r²SCAN ΔSCF on r²SCAN+rVV10 geometries predicts that a surface O atom (bonded to H and Zr, and to Cl of the adsorbate; 0.9 Å above the adsorbate-free surface's top heavy atom) beside intact adsorbed Cl2 on hydroxylated (-111) surface of monoclinic ZrO2 with 4.5 bridging OH groups per nm² (adsorption density 0.75 nm⁻²) (remark: its lab check passed, but had no case like this; at best metastable, as a reacted form is lower; a bond of the surface opens; less sure, as electrons probably drifted into a level that the hole pulls down) has a core-level O 1s binding energy (from the vacuum level of the adsorbate-free surface, calibrated to one measured line) of 536.58 eV, a core-level O 1s binding-energy shift (relative to the substrate's own line) of 1.92 eV and a final-state (screening) part of the O 1s shift (relative to the substrate's own line) of 0.26 eV.
ωB97X-D3(BJ) predicts that the reactant complex of the gas-phase reaction Hf(CH3)2Cp2 + HOSiH2OSiH2OH → Hf(OSiH2OSiH2OH)(CH3)Cp2 + CH4 (singlet; path: direct proton transfer from the second OH; second reactant: a molecular model of a pair of neighbouring silanols; surface modeled: silica) has an entropy at 298 K and 1 bar relative to the separated reactants of -179.4 J/(mol K) and a total Hirshfeld charge on the first reactant's atoms of 0.07 e.
HSE06 on r²SCAN geometries gives Hg-substituted InSb (F-43m, 3.12% Hg occupancy on the In site, 4.5×10²⁰ cm⁻³) (periodically arranged neutral impurities, cell dimensions from r2SCAN+rVV10 for the undoped crystal, no spin-orbit interaction) (remark: not checked against measurements) a shift of the valence band edge on doping (aligned at the host's cores) of 0.097 eV, a spectral weight kept by the valence band edge of 97 %, a share of the valence band edge on Hg of 1.7 %, a shift of the conduction band edge on doping (aligned at the host's cores) of 0.033 eV, a spectral weight kept by the conduction band edge of 100 % and a share of the conduction band edge on Hg of 1.2 %.
r²SCAN ΔSCF on r²SCAN+rVV10 geometries gives a surface O atom (bonded to H and 3 La; 0.3 Å below the adsorbate-free surface's top heavy atom; one of 2 alike) beside reacted SiCl4 (split into Cl3Si (on O) and Cl (on La)) on hydroxylated hexagonal La2O3(0001) with a surface OH concentration of 10.0 × 10¹⁴ cm⁻² (adsorption density 0.83 nm⁻²) (remark: its lab check passed, but had no case like this; one of several forms of this termination; the surface is metastable, as it has a lower form; the substrate's O line converged slowly; other products may be lower) an initial-state part of the O 1s shift (relative to the substrate's own line) of 0.71 eV.
r²SCAN with a full core hole predicts that an O atom (neighbours Ga at 1.90 Å (which has 4 O), In at 2.09 Å (5 O), In at 2.22 Å (6 O), In at 2.43 Å (6 O); 2.0 Å from the defect) at an O vacancy (charge +2; the missing O was bonded to 2 In and 1 Ga; nearest metals Ga at 1.7 Å, In at 2.1 Å, In at 2.3 Å, In at 3.2 Å and Ga at 3.3 Å) in amorphous indium gallium zinc oxide with an atomic ratio of In:Ga:Zn = 3:1:1 (1 eV line broadening, absolute energy scale set by the measured peak of ZnO) (remark: such values missed their lab check; a learned potential made the glass) has an onset of the O K-edge absorption (where the cross-section reaches 0.25 Mb) of 532.04 eV, a centroid of the O K-edge absorption (over 528 to 548 eV) of 538.26 eV, a peak energy of the O K-edge absorption (1st of 2 peaks) of 534.4 eV and a peak energy of the O K-edge absorption (2nd of 2 peaks) of 538.7 eV.
ωB97M-V/SMD//B3LYP-D4 gives Ge–Si bond cleavage in GeH(SiH3)2-SiH3 (a cluster model of SiGe) by NH2O⁻ in aqueous solution (with 3 extra water molecules treated explicitly, 1 mol L⁻¹ etchant, direct pathway involving no adduct) (remark: this method missed its lab check; no saddle was found, so a constrained structure stands in for it; in ωB97M-V/SMD it lies below a neighboring minimum, so is no barrier from that side) a Gibbs energy of the first transition state relative to the separated reactants (Ge-O forms and Ge-Si breaks, 25 °C) of 111.3 kJ/mol.
LAK on r²SCAN geometries predicts that an O atom (bonded to 1 Ga and 3 Zn at 1.90 to 2.19 Å) in amorphous ternary oxide containing gallium and zinc in a mole ratio of 1 to 2 (non-defective cell, melt-quench realization 3) (remark: such values missed their lab check; a learned potential made the glass) has a quadrupole coupling C_Q of ¹⁷O of 2.80 MHz.
r²SCAN+rVV10 gives one NH3 molecule in amorphous Si46N32C26H28 (SiCN:H, [H] = 21 at.%) (at one cell's bottleneck, in a ring of 10 Si, 6 C and 4 N atoms, centred 1.79 Å from the nearest atom of the undisturbed glass, closest contact H to N 1.85 Å) (remark: not checked against measurements; the glass is a bond-switching model; for the intact gas, which may also react with the glass) a barrier to permeation (highest point of the easiest path through the glass, relative to the free gas) of 0.40 eV and a zero-point correction to the barrier to permeation of 0.09 eV.
r²SCAN+rVV10 predicts that a neighbouring pair of C_Se substitutions in the same Se sublayer of a free-standing 2H-WSe2 monolayer (remark: a lower bound, as the guest's own compounds aren't counted; not checked against measurements) has a formation energy when neutral (W-rich, with C from graphite) of 4.56 eV and a formation energy when neutral (Se-rich, with C from graphite) of 6.18 eV.
r²SCAN+rVV10 predicts that a Pca2_1 HfO2 (101) slab in vacuum (8 cation layers) (P ∥ c, F⁻(ads) on the P+ face and substitutional F_O on the P− face, 2 of each per 36 Å² cell) (remark: not checked against measurements; it may have no barrier to the lower form; only metastable; the k-mesh can miss a band edge) has a calculated band gap (counting any surface states) of 4.06 eV.
r²SCAN gives a Zn atom (bonded to 4 O; 3.89 Å from the defect) at an O vacancy with one H 3.1 Å away (charge -1; as H on metal; the missing O was bonded to 3 Ga; the metals nearest to the vacant site are Ga at 1.6 Å, Ga at 2.3 Å, Ga at 2.6 Å, Ga at 3.0 Å and Zn at 3.2 Å) in amorphous indium gallium zinc oxide with an atomic ratio of In:Ga:Zn = 1:4:1 (remark: not checked against measurements; a learned potential made the glass; it may ionize in a larger cell; metals trap two of the electrons, and in HSE06 such forms are almost never as stable as charge +1; includes a lasting rearrangement of the glass; without the cell's charged background, about 0.2 eV higher per unit of positive charge; with the core hole its sign may differ) an initial-state Zn 1s binding-energy shift (relative to its element's mean in the defect-free film) of 0.06 eV and an initial-state Zn 1s binding-energy shift (relative to the same atom without the defect) of -0.03 eV.
r²SCAN with semicore states gives an O atom (bonded to 2 In and 1 Zn at 2.01 to 2.15 Å) in amorphous ternary oxide containing indium and zinc in a mole ratio of 2 to 1 (non-defective cell, melt-quench realization 6) (remark: such values missed their lab check; a learned potential made the glass) a quadrupole coupling C_Q of ¹⁷O of 5.05 MHz.
HSE06 predicts that the Ag_Zn–In_Zn pair in wurtzite OZn (charge +1, spin 1/2, about C1 symmetry, nucleus: O with 3 Zn at 1.93 to 1.99 Å and 1 Ag at 2.07 Å, 2.07 Å from the atom with the most spin) has an isotropic ¹⁷O hyperfine coupling a of -22.3 MHz, an axial ¹⁷O hyperfine coupling b (A∥ = a + 2b) of -24.6 MHz, a quadrupole coupling eQVzz/h of ¹⁷O of -1.93 MHz, a field-gradient asymmetry η of 0.51, a net spin on the atom (in its Voronoi cell) of 0.145 electrons and a net s spin on the atom (in its PAW sphere) of 0.004 electrons.
HSE06 gives Zn_C in C (Fd-3m, cubic) (overall spin moment 3 μB when the defect charge is +1, 2 μB when it is 0) (remark: the spin is unsure) a transition level above valence band (+1/0) of 0.96 eV and a transition level below conduction band (+1/0) of 4.33 eV.
LDA gives tetragonal P42/nmc HfO2 with Y substituting 6.25% of the cation sites and charge-compensating vacancies on 1.56% of the O sites (epitaxially strained to the (111) plane of the polar phase at -3% biaxial strain, in its own lowest-energy orientation, single Hf30Y2O63 SQS) (remark: the same calculation in r2SCAN+rVV10 missed its lab check; the tetragonal cell is distorted, and is tetragonal only on average) an energy relative to the polar Pca21 film of -25.8 meV per formula unit.
LAK on r²SCAN geometries predicts that an In atom (neighbours O at 2.06, 2.08, 2.09, 2.16 and 2.19 Å; nearest metal In at 3.13 Å; 2.45 Å from the defect) at an O vacancy (charge +2; the missing O was bonded to 3 In; nearest metals In at 2.4 Å, In at 2.6 Å, In at 2.8 Å, In at 2.8 Å and Ga at 2.9 Å) in amorphous ternary oxide containing indium and gallium in a mole ratio of 3 to 1 (remark: such values missed their lab check, which had only other elements; a learned potential made the glass) has a quadrupole coupling C_Q of ¹¹⁵In of 220 MHz and a field-gradient asymmetry η of 0.62.
PBEsol + non-self-consistent spin-orbit coupling on rescaled r²SCAN geometries predicts that a freestanding 0.71 nm (0001) film of CW (P-6m2, hexagonal) (5 atomic planes, W termination on each side, ordered N adsorption on the top surface at 6.8 atoms nm⁻², [1-100] transport at 300 K) (remark: not checked against measurements) has a ballistic conductance per width of 5.89 G₀/nm, a ballistic conductance per cross-sectional area of 0.645 ×10¹⁵ S/m², a ratio to the bulk's ballistic conductance per area of 2.17, a ratio to the bulk's conductivity (at the same constant relaxation time) of 1.92 and a ratio to the clean film's ballistic conductance (along the same crystal direction) of 0.959.
RPBE//rev-vdW-DF2 predicts that IrCp(CO)2 adsorbed on Ir(100) (remark: the same calculation in rev-vdW-DF2 missed its lab check; an adsorbate's ring lies on the surface, and has nearly left its metal) has an adsorption energy (negative if bound) of -2.49 eV and a formation energy (against Ir(s), CH4(g), H2O(g) and H2(g)) of 8.21 eV.
RPBE on rescaled r²SCAN geometries predicts that interstitial Ar in TaC (Fm-3m) (another low site, Ar takes a site of C and pushes that atom out, Ar next to 6 Ta and 6 C, host C displaced off the lattice sites, 0.40 Å from the nearest ideal C site) (remark: not checked against measurements; the small cell strains the interstitial, raising its energy) has a relative energy (above r2SCAN's most stable site, which has Ar next to 6 C and 6 Ta, host C displaced off the lattice sites; without zero-point energy) of 0.03 eV.
r²SCAN+rVV10 gives the reaction 1/2 F2(g) → F(surface) on F-adsorbed Au(100) (θ = 8.9 F/nm², initially adsorbate-free surface) (cell area 1.34 nm²) (remark: this method missed its lab check; a rebuilt layer, which a real surface needn't reach) a mean reaction energy (from zero up to this coverage) of -1.99 eV and a mean reaction energy (from 5.9 per nm² up to this coverage) of -1.72 eV.
r²SCAN gives planar-constrained hexagonal h-GaN with 12.5% of the cations replaced by Li and 12.5% by Ta (zero external stress, random alloy modelled by one Ga36Li6Ta6N48 SQS) (remark: not checked against measurements) a lattice constant a of 3.355 Å and a lattice constant c of 4.668 Å.
HSE06 predicts that near-interface V_Si in a SiO2/Si0.75Ge0.25(110) stack (Si0.75Ge0.25 strained to Si) (6.5 Å from interface 2 on the Si0.75Ge0.25 side, at a site with 2 Ge and 2 Si nearest neighbours) (remark: one site in one model) has a net spin moment (charge state 0) of 0.00 μB and a shortest distance across the vacancy, Si-Ge (charge state 0) of 2.86 Å.
r²SCAN+rVV10 gives wurtzite AlN with Zr on 6.25% of the cation sites and compensating vacancies on 2.08% of the cation sites ((0001) film at -2% biaxial strain, one quasi-random Al44Zr3N48 cell, uniform polarization reversal through the layered hexagonal structure) (remark: not checked against measurements) a switching barrier of 474.2 meV per formula unit, an energy of the reversed state relative to the start, with the dopants left in place of 0.2 meV per formula unit and a spontaneous polarization (half the charge switched along c) of 136.6 μC/cm².
LAK ΔSCF on r²SCAN geometries predicts that the nearest metal to an H on metal at interstitial H (charge -1) in amorphous indium gallium zinc oxide with an atomic ratio of In:Ga:Zn = 4:1:1 (remark: not checked against measurements; a learned potential made the glass; some sites aren't minima in HSE06; some sites include a lasting rearrangement of the glass; most sites probably have a lower form) has a scatter (1σ) of the core-level In 3d binding-energy shift (over 15 sites where that is In) of 0.19 eV.
LDA on r²SCAN+rVV10 geometries gives an isolated slab with 6 metal-atom layers built from bulk P21/c ZrO2 in the (-111) orientation (2×1 supercell, non-passivated, 2 Y_Zr and 1 V_O in each 89 Å² cell, dopants placed in the outermost cation layer) (remark: not checked against measurements) a solution energy (taking up bixbyite Y2O3 and giving off monoclinic ZrO2) of -0.444 eV per Y and a change on doping in the vacuum-level step (face near the dopants minus far face) of -0.47 eV.
r²SCAN gives N_O near the a-Al2O3/a-InGaZn4O7 interface (interface 1, depth 0.3 Å into a-Al2O3, CN(Al) = 1, CN(Ga) = 1, CN(Zn) = 2) (remark: one site in one model; includes a wider rearrangement of the stack; not converged with the cell's size; the same calculation in HSE06 missed its lab check) an effective correlation energy U (charge 0) of 0.36 eV.
B3LYP-D4/C-PCM with no outer waters gives [TaO(H2SiO4)(OH)3(H2O)]²⁻ dissolved in water (distorted octahedral, singlet, ligand bound by 1 O, protonated at O ×2; ligand, in any protonation state: silicate) a highest harmonic wavenumber of 3829 cm-1.
HSE06 gives V_Zn in sphalerite (SZn) (overall spin moment 1 μB when the defect charge is +1, 0 μB when it is 0) (remark: from an extrapolated curve; such values missed their lab check) a relaxation energy (charge +1, from the geometry of charge 0) of 0.29 eV and a Huang Rhys factor (charge +1, from the geometry of charge 0) of 17.
rev-vdW-DF2 predicts that the band of the O-H stretch of weakly hydrogen-bonded OH bonded to Hf and Si (one mode per cell) at the reacting site after the step O-HfCl3* + MeOH → O-HfCl2(OMe)* + HCl (earlier: HfCl4 binds at O-H and loses Cl as HCl) on α-cristobalite SiO2(101) with 4.9 single silanols per nm² (1.6 nm² cell) (remark: the product may have lower forms) has a mean length of the stretching bonds of 0.984 Å.
B3LYP-D4/C-PCM gives the reaction in which HO2⁻ in water oxidizes the silicon–silicon bond of the Si model cluster Si(OH)3-SiH(SiH3)2 (stepwise oxidation mechanism, 3 additional explicit waters, etchant concentration 1 mol/L) (remark: this method missed its lab check) a Gibbs energy rise at 25 °C (between the two points that set ωB97M-V's barrier) of 42.0 kJ/mol.
rev-vdW-DF2 predicts that the reaction TiO(CH3CH(CH3)O)* → Ti(CH3CH(CH3)O)* + O* on N/Ti-terminated TiN(100) (remark: this method missed its lab check) has an activation barrier from the adsorbed reactant of 2.77 eV.
PBE0-D3(BJ)/SMD//B3LYP-D4 gives the reaction in which HO2⁻ in water oxidizes the silicon–silicon bond of the Si model cluster SiH(SiH3)2-SiH3 (stepwise oxidation mechanism, 6 additional explicit waters, etchant concentration 1 mol/L) (remark: this method missed its lab check) a Gibbs energy barrier at 25 °C (largest rise from the reactants or any minimum reached first) of 56.7 kJ/mol and a log10 of the Eyring rate per bond in s⁻¹ (25 °C, 1 mol/L of etchant) of 2.9.